First-principles data

1. HfZr3Si4 [Pm]: PBEsol θD from elastic constants 490.6 K
2. barium metatantalate [P4/mmm]: r²SCAN (remark: without LO-TO splitting) highest optical phonon frequency at Γ 889 cm⁻¹
3. Ba2LaZrO6 [C2/m], at 4 GPa: PBEsol lowest zone-center optical phonon frequency (negative if imaginary) 59.52 cm⁻¹
4. Cu2InGaO4 [Pnnm]: PBEsol lowest zone-center optical phonon frequency (negative if imaginary) 42.69 cm⁻¹
5. beta-sodium disulfide [P6_3/mmc], +3% isotropic strain within the (0001) plane: GW (G0W0 from PBE) calculated energy gap 3.09 eV
6. Mn2N [P63/mmc], at 2 GPa: WC density of states within about 0.2 eV of the Fermi energy 0.846 states/eV per atom
7. CaBaSb [P4/nmm]: PBEsol a-axis length 4.927 Å, unit-cell edge length c 8.802 Å, theoretical density 4.650 g/cc, mean nearest-neighbour (NN) spacing 3.325 Å, avg. distance from Ca to its 8 NNs 3.344 Å
8. Al4SnSiTe2 [I-4]: LDA (remark: doubtful) effective mass of electrons 0.34 m_e
9. MgYLa2O [P4/mmm]: MS-PBEl density of states within about 0.2 eV of the Fermi energy 0.859 states/eV per atom
10. SrMg2TeO6 [R-3]: QSGW calculated Eg (direct) 7.362 eV
11. zinc silicate [I-42m]: HSE06 calculated energy gap 4.59 eV [expt.: Zn2SiO4 (willemite, R-3): band gap 5.4 eV]
12. BaN2 [I4/mmm], on the lattice of SrN2: HSE06 calculated energy gap 0.00 eV